Computed values

formula	space group	functional	Sc-3d N(EF) per eV per Sc atom	Mo-4d N(EF) per eV per Mo atom	Ga-4s N(EF) per eV per Ga atom	Ga-4p N(EF) per eV per Ga atom	C-2p N(EF) per eV per C atom
Ga₃Mo₄Sc₂C₃	C2/c, monoclinic	r2SCAN	0.43	0.88	0.026	0.19	0.089